- trigonal Pt-Au compound PtAu2(0001) (space group P-3m1), 14.1 Å film: DFT (LDA) density of states N(E) averaged over approximately EF ± 0.2 eV 0.441 states/eV per atom